crystal  symmetry  functional  shortest distance from Ti to its first shell of neighbours [Å]  longest distance from Ti to its first shell of neighbours [Å]
monoclinic MoTiH  #8  DFT-PBEsol  1.887  1.887
titanium(IV) oxide(B)  #12  DFT-PBE  1.777  2.161
Zr2TiSnS8  C2/m  DFT-PBE  2.460  2.471
monoclinic TiSiGe  #12  DFT-PBEsol  2.576  2.909
monoclinic TiZr2N3  #11  DFT-PBEsol  2.138  2.205